## VOBrCl (C2)
r2SCAN+rVV10 results
maximum local moment m$_{max}$: 0.71 μ_B
net magnetization: 0.00 T
energy of the lowest non-ferromagnetic order relative to the ferromagnetic state: -10 meV per magnetic atom